Calculated properties

Formula, Symmetry, Method, Remark, Conduction-band effective mass [m_e]
Cs4BiSbO5, Cm, DFT-r2SCAN, doubtful: two programs disagree under PBEsol, 1.36
K5AuI4, I4/mmm, DFT (LDA), -, 0.59
CdZn3S2Te2, P3m1, DFT (LDA), doubtful: the gap is so narrow that the bands may be inverted, 0.07
BaAg2SnS2Se2, C2, vdW-DF-C09, -, 0.24